{"formula": "ligand-exchange pathway from Si(CH₃)₄ + Si₂H₆ to SiH(CH₃)₃ + CH₃SiH₂SiH₃ in the gas phase", "xc": "ωB97X-D3(BJ)", "ΔrS(298 K, 1 bar) [J/(mol K)]": 28.9, "ZPE contribution to the enthalpy of reaction [kJ/mol]": 2.4}
{"formula": "abstraction reaction NbF₅ + SiH₃ → NbF₄ + SiH₃F in the gas phase", "xc": "ωB97X-D3(BJ)", "ΔrS(298 K, 1 bar) [J/(mol K)]": 14.7, "ZPE contribution to the enthalpy of reaction [kJ/mol]": 7.7}
{"formula": "the gas-phase oxidative addition RhCp + H2 → RhH2Cp", "xc": "ωB97X-D3(BJ)", "ΔrS(298 K, 1 bar) [J/(mol K)]": -119.5, "ZPE contribution to the enthalpy of reaction [kJ/mol]": 17.4}
{"formula": "gas-phase reaction MoOCl4 + Si(OH)2(OSiH3)2 → Mo(OSi(OH)(OSiH3)2)(OH)Cl4", "case": "second reactant: a molecular model of a geminal silanol; surface modeled: silica", "xc": "ωB97X-D3(BJ)", "ΔrS(298 K, 1 bar) [J/(mol K)]": -189.6, "ZPE contribution to the enthalpy of reaction [kJ/mol]": 4.6}
{"formula": "homogeneous gas-phase protolytic reaction between BBr₃ and HCl producing BBr₂Cl and HBr", "xc": "ωB97X-D3(BJ)", "ΔrS(298 K, 1 bar) [J/(mol K)]": 9.6, "ZPE contribution to the enthalpy of reaction [kJ/mol]": -0.3}
{"formula": "vapor-phase conversion of RhCl(PF₃)₂ into Rh(NH₂)₂Cl(PF₃)₂ via N₂H₄ oxidative addition", "xc": "ωB97X-D3(BJ)", "remark": "a species has a lower, rearranged form; the path may end in a higher isomer of the product; a species is a high-lying triplet, not what would really form", "ΔrS(298 K, 1 bar) [J/(mol K)]": -148.9, "ZPE contribution to the enthalpy of reaction [kJ/mol]": -7.6}
{"formula": "the gas-phase ligand exchange NbCl5 + AlH(CH3)2 → NbHCl4 + Al(CH3)2Cl", "xc": "ωB97X-D3(BJ)", "ΔrS(298 K, 1 bar) [J/(mol K)]": 14.1, "ZPE contribution to the enthalpy of reaction [kJ/mol]": 5.0}
{"formula": "gas-phase reaction WCl5 + C6H5OH → W(OC6H5)Cl4 + HCl", "case": "second reactant: a molecular model of a phenolic hydroxyl; surface modeled: an oxidised carbon mask, or a resist", "xc": "ωB97X-D3(BJ)", "ΔrS(298 K, 1 bar) [J/(mol K)]": -15.2, "ZPE contribution to the enthalpy of reaction [kJ/mol]": -11.7}
{"formula": "gas-phase addition Ta((CH3)3CN)(N(CH3)2)3 + H2 → TaH((CH3)3CNH)(N(CH3)2)3", "xc": "ωB97X-D3(BJ)", "ΔrS(298 K, 1 bar) [J/(mol K)]": -119.2, "ZPE contribution to the enthalpy of reaction [kJ/mol]": 25.0}
{"formula": "silyl-transfer reaction NbCl₅ + SiH₂Cl₂ → Nb(SiHCl₂)Cl₄ + HCl in the gas phase", "xc": "ωB97X-D3(BJ)", "ΔrS(298 K, 1 bar) [J/(mol K)]": -8.7, "ZPE contribution to the enthalpy of reaction [kJ/mol]": -4.9}
{"formula": "the gas-phase ligand exchange Cu(acac)2 + SiH2Cl2 → Cu(acac)Cl + SiH2ClOC(CH3)(CHC(CH3)(O))", "case": "acac: acetylacetonate", "xc": "ωB97X-D3(BJ)", "ΔrS(298 K, 1 bar) [J/(mol K)]": 27.7, "ZPE contribution to the enthalpy of reaction [kJ/mol]": 2.0}
{"formula": "gas-phase protolysis Ir(EtCp)(cod) + CH3OH → Ir(CH3O)(cod) + EtCpH", "case": "EtCpH: 1-ethylcyclopentadiene, cod: 1,5-cyclooctadiene", "xc": "ωB97X-D3(BJ)", "ΔrS(298 K, 1 bar) [J/(mol K)]": 37.1, "ZPE contribution to the enthalpy of reaction [kJ/mol]": -3.6}
{"formula": "abstraction reaction InCl₃ + SiH₃ → InCl₂ + SiH₃Cl in the gas phase", "xc": "ωB97X-D3(BJ)", "ΔrS(298 K, 1 bar) [J/(mol K)]": 9.2, "ZPE contribution to the enthalpy of reaction [kJ/mol]": 9.4}
{"formula": "the gas-phase ligand exchange SiCl4 + SiH3N(CH3)2 → SiCl3N(CH3)2 + SiH3Cl", "xc": "ωB97X-D3(BJ)", "ΔrS(298 K, 1 bar) [J/(mol K)]": 7.0, "ZPE contribution to the enthalpy of reaction [kJ/mol]": 1.0}
{"formula": "the gas-phase ligand exchange SiH2I2 + SiH2Cl2 → SiH2ClI + SiH2ClI", "xc": "ωB97X-D3(BJ)", "ΔrS(298 K, 1 bar) [J/(mol K)]": 13.1, "ZPE contribution to the enthalpy of reaction [kJ/mol]": 0.0}
{"formula": "gas-phase abstraction Si(CH3)3(N(CH3)2) + CH3 → Si(CH2)(CH3)2(N(CH3)2) + CH4", "xc": "ωB97X-D3(BJ)", "ΔrS(298 K, 1 bar) [J/(mol K)]": -1.6, "ZPE contribution to the enthalpy of reaction [kJ/mol]": 4.1}
{"formula": "gas-phase reaction CH3CH2OH + cyclo[OSiH2OSiH2OSiH2] → CH3CH2OSiH2OSiH2OSiH2OH", "case": "second reactant: a molecular model of a siloxane ring of three Si; surface modeled: silica", "xc": "ωB97X-D3(BJ)", "ΔrS(298 K, 1 bar) [J/(mol K)]": -142.4, "ZPE contribution to the enthalpy of reaction [kJ/mol]": 4.2}
{"formula": "the gas-phase ligand exchange WH2Cp2 + AlCl3 → WH2CpCl + AlCpCl2", "xc": "ωB97X-D3(BJ)", "ΔrS(298 K, 1 bar) [J/(mol K)]": 47.7, "ZPE contribution to the enthalpy of reaction [kJ/mol]": -4.3}
{"formula": "the gas-phase protolysis InCl3 + HI → InCl2I + HCl", "xc": "ωB97X-D3(BJ)", "ΔrS(298 K, 1 bar) [J/(mol K)]": 5.7, "ZPE contribution to the enthalpy of reaction [kJ/mol]": 2.3}
{"formula": "gas-phase silylation Cu(Me-amd) + SiH4 → Cu(SiH3) + HMe-amd", "case": "HMe-amd: N,N'-dimethylacetamidine, Me-amd: N,N'-dimethylacetamidinate", "xc": "ωB97X-D3(BJ)", "ΔrS(298 K, 1 bar) [J/(mol K)]": 24.1, "ZPE contribution to the enthalpy of reaction [kJ/mol]": 11.7}
{"formula": "the gas-phase ligand exchange InCl3 + AlH(CH3)2 → InHCl2 + Al(CH3)2Cl", "xc": "ωB97X-D3(BJ)", "ΔrS(298 K, 1 bar) [J/(mol K)]": 8.0, "ZPE contribution to the enthalpy of reaction [kJ/mol]": 1.2}
{"formula": "gas-phase oxidative addition IrCp(CO) + CH3OH → IrH(CH3O)Cp(CO)", "xc": "ωB97X-D3(BJ)", "ΔrS(298 K, 1 bar) [J/(mol K)]": -184.1, "ZPE contribution to the enthalpy of reaction [kJ/mol]": 1.5}
{"formula": "ligand-exchange pathway from AlF₃ + AlH₃ to AlHF₂ + AlH₂F in the gas phase", "xc": "ωB97X-D3(BJ)", "ΔrS(298 K, 1 bar) [J/(mol K)]": 20.8, "ZPE contribution to the enthalpy of reaction [kJ/mol]": 2.3}
{"formula": "gas-phase ligand exchange Rh(acac)(cod) + Al(CH3)3 → Rh(CH3)(cod) + Al(acac)(CH3)2", "case": "acac: acetylacetonate, cod: 1,5-cyclooctadiene", "xc": "ωB97X-D3(BJ)", "ΔrS(298 K, 1 bar) [J/(mol K)]": 9.8, "ZPE contribution to the enthalpy of reaction [kJ/mol]": 0.4}
{"formula": "the gas-phase reaction Si(CH3)2(N(CH3)2)2 + SiH3OH → Si(CH3)2(OSiH3)(N(CH3)2) + HN(CH3)2", "case": "second reactant: a molecular model of a lone silanol, in its smallest model; surface modeled: silica", "xc": "ωB97X-D3(BJ)", "ΔrS(298 K, 1 bar) [J/(mol K)]": 10.3, "ZPE contribution to the enthalpy of reaction [kJ/mol]": 5.5}
{"formula": "gas-phase reaction HfCpCl3 + Si(OOH)(OSiH3)3 → Hf(OOSi(OSiH3)3)CpCl2 + HCl", "case": "second reactant: a molecular model of a hydroperoxide; surface modeled: silica", "xc": "ωB97X-D3(BJ)", "remark": "the new group bends back onto the metal, which a surface may not allow", "ΔrS(298 K, 1 bar) [J/(mol K)]": -78.2, "ZPE contribution to the enthalpy of reaction [kJ/mol]": -10.7}
{"formula": "the gas-phase silylation SiHCl3 + Si2Cl6 → SiHCl2SiCl3 + SiCl4", "xc": "ωB97X-D3(BJ)", "ΔrS(298 K, 1 bar) [J/(mol K)]": 4.7, "ZPE contribution to the enthalpy of reaction [kJ/mol]": -0.6}
{"formula": "gas-phase abstraction TiCpCl3 + SiH3 → TiCpCl2 + SiH3Cl", "xc": "ωB97X-D3(BJ)", "ΔrS(298 K, 1 bar) [J/(mol K)]": 4.4, "ZPE contribution to the enthalpy of reaction [kJ/mol]": 7.0}
{"formula": "silyl-transfer reaction NbBr₅ + Si₂H₆ → Nb(SiH₃)Br₄ + SiH₃Br in the gas phase", "xc": "ωB97X-D3(BJ)", "ΔrS(298 K, 1 bar) [J/(mol K)]": 9.1, "ZPE contribution to the enthalpy of reaction [kJ/mol]": 3.5}
{"formula": "homogeneous gas-phase protolytic reaction between AlH(CH₃)₂ and HCl producing AlH(CH₃)Cl and CH₄", "xc": "ωB97X-D3(BJ)", "ΔrS(298 K, 1 bar) [J/(mol K)]": -9.8, "ZPE contribution to the enthalpy of reaction [kJ/mol]": 11.8}
{"formula": "the gas-phase protolysis TaBr5 + HCOOH → Ta(HCOO)Br4 + HBr", "xc": "ωB97X-D3(BJ)", "ΔrS(298 K, 1 bar) [J/(mol K)]": -24.9, "ZPE contribution to the enthalpy of reaction [kJ/mol]": -11.0}
{"formula": "ligand-exchange pathway from RuCl₂(CO)₃ + BH₃ to RuHCl(CO)₃ + BH₂Cl in the gas phase", "xc": "ωB97X-D3(BJ)", "ΔrS(298 K, 1 bar) [J/(mol K)]": 19.9, "ZPE contribution to the enthalpy of reaction [kJ/mol]": 4.0}